{"formula": "YbPb", "sg": "P4/mmm", "case": "(101) face, thickness t = 8.3 Å", "xc": "DFT (r2SCAN)", "z_max − z_min of the slab's atomic positions [angstrom]": 5.761}
{"formula": "YSc5AlN7", "sg": "Cm", "xc": "DFT (r2SCAN)", "lattice parameter a [angstrom]": 13.92, "b lattice parameter [angstrom]": 3.186, "lattice parameter c [angstrom]": 7.820}
{"formula": "AlB5N6", "sg": "C2", "case": "(100) surface, 11.9 Å film", "xc": "hybrid DFT (HSE06)", "VBM depth below vacuum [eV]": 7.73}
{"formula": "CoCuAu₄Sn₈", "sg": "P1̄", "xc": "DFT-PBEsol", "volume [Å^3/atom]": 21.6}
{"formula": "PbSn₂S₂Se", "sg": "Cmc2₁", "case": "(110) face, thickness t = 11.3 Å", "xc": "PET-MAD-S 1.6 (machine-learned potential)", "remark": "doubtful: the cell's symmetry or starting geometry may have kept it from a lower structure", "surface energy [J m⁻²]": 0.09}
{"formula": "SrInAlTe₄", "case": "(100)-oriented film, roughly 12 angstroms thick, using the ordered phase's crystallographic axes", "xc": "hybrid DFT (HSE06)", "VBM depth below vacuum [eV]": 5.96}
{"formula": "Sr₃HfFe₂O₉", "sg": "P3̄m1", "xc": "PBEsol+U", "magnetic moment [μB per atom]": 0.53}
{"formula": "YCoSi", "sg": "P4/nmm", "case": "(100) face, thickness t = 5.9 Å", "xc": "r²SCAN+rVV10", "work function Φ [eV]": 3.40}
{"formula": "GaAlNP", "sg": "P3m1", "case": "(11-20) surface, 3.5 Å film", "xc": "WC", "VBM depth below vacuum [eV]": 5.51}
{"formula": "BaSc2HfO6", "sg": "Pmc21", "xc": "DFT (r2SCAN)", "E_f [eV/atom]": -3.58}
{"formula": "Y₄Au₃Zn", "sg": "P4/mmm", "case": "(110) face, thickness t = 12.6 Å", "xc": "PET-OMat-S (machine-learned potential)", "surface energy [J m⁻²]": 0.90}
{"formula": "ZrBi", "sg": "P2₁3", "case": "(001) face, thickness t = 8.6 Å", "xc": "DFT (LDA)", "remark": "doubtful: it includes the strain energy of another functional's geometry", "surface energy [J m⁻²]": 1.16}
{"formula": "ZrVB₄", "sg": "P6/mmm", "case": "Hf_Zr, 1 in every 4 substituted", "xc": "revTPSS", "N(E) within ~0.4 eV of EF [states/eV per atom]": 0.337}
{"formula": "RbLiCl2", "sg": "Cmcm", "case": "neutral Li vacancy, 48-atom cell", "xc": "hybrid DFT (HSE06)", "calculated widest band gap in the vicinity of the Fermi level [eV]": 4.710, "calculated E_gap (HOMO-LUMO) [eV]": 1.636, "net spin magnetization integrated over the cell [μB]": 1, "largest local spin magnetic moment μ_spin [μB]": 0.374}
{"formula": "BaMgInGa₃", "sg": "P3m1", "xc": "DFT-PBEsol", "E_f [eV/atom]": -0.34}
{"formula": "BaSr₃Zr₄O₁₂", "sg": "Pm", "case": "Nb_Zr (site 1 of 2), 1 in every 8 substituted", "xc": "hybrid DFT (HSE06)", "remark": "doubtful: it includes the strain energy of another functional's geometry", "ΔE_sub [eV]": 3.31}
{"formula": "In₃Al₂P₄Sb", "sg": "R3m", "xc": "r²SCAN+D4", "remark": "doubtful: it includes the strain energy of another functional's geometry", "E_f [eV/atom]": -0.38}
{"formula": "In4PAsSb2", "sg": "P-4m2", "case": "Si substituting for In (next to 2 P and 2 Sb), 1 in 16", "xc": "SOGGA", "calculated E_gap (HOMO-LUMO) [eV]": 0.000}
{"formula": "linzhiite (FeSi₂)", "case": "(110) face, thickness t = 7.6 Å", "xc": "hybrid DFT (HSE06)", "calculated bandgap energy [eV]": 0.00, "lab value": "bulk FeSi2 (β, orthorhombic, Cmce): band gap = 0.87 eV (298 K, direct)"}
{"formula": "Sc2NiAl", "sg": "P4/mmm", "case": "(110) surface, 6.8 Å film", "xc": "DFT (LDA)", "work function Φ [eV]": 4.01}
{"formula": "SrZnSb₂", "sg": "I4/mmm", "case": "neutral V_Sr, 40-atom host supercell", "xc": "hybrid DFT (HSE06)", "calculated E_gap (HOMO-LUMO) [eV]": 0.000}
{"formula": "Ca₄Cu₂S₅O", "sg": "C2/m", "xc": "DFT (r2SCAN)", "D_calc [g/cm3]": 3.299, "avg. NN distance rNN [angstrom]": 2.339, "lattice parameter a [angstrom]": 5.760, "b lattice parameter [angstrom]": 14.22, "lattice parameter c [angstrom]": 5.756, "conventional unit-cell parameter β [deg]": 98.09}
{"formula": "Y₆NiBr₁₀", "sg": "P1̄", "case": "Te_Br (site 4 of 5), 1 in every 20 substituted", "xc": "N12", "net spin magnetization integrated over the cell [μB]": 0.983, "largest local spin magnetic moment μ_spin [μB]": 0.130}
{"formula": "Pu₂Ni₂In", "sg": "P4/mbm", "case": "neutral Ni_Pu, 30-atom host supercell", "xc": "DFT-PBEsol", "remark": "not the ground state", "average outward displacement of the defect's nearest neighbors [angstrom]": -0.201, "largest displacement magnitude among host-lattice atoms [angstrom]": 0.309}